Computed values

Formula  Case  Functional  Remark  Result
AlN (aluminum nitride)  Li diffusing interstitially, path: the lowest for long-range travel along one line, charge +1  hybrid DFT (HSE06)  not checked against measurements  barrier height for migration 1.42 eV; volume of migration, defined as +∂E_m/∂p 1.7 Å^3; slope of migration energy vs. tensile biaxial strain in the (001) plane -99 meV/%; change in migration barrier per unit tensile strain, uniaxial stress along [100] -35 meV/%
a-InGaZnO₄ at a low density of 5.53 g/cm³  O atom (bonded to 1 In, 1 Ga and 1 Zn; 2.82 Å from the defect) at an O vacancy holding two H (charge 0; as two H on metals; the missing O was bonded to 1 In, 1 Ga and 1 Zn; nearest metals Zn at 2.6 Å, In at 2.6 Å, Ga at 2.7 Å, Zn at 2.9 Å and Zn at 3.2 Å)  HSE06 on r2SCAN geometries  such values missed their lab check; a learned potential made the glass  ¹⁷O quadrupolar coupling constant C_Q 5.04 MHz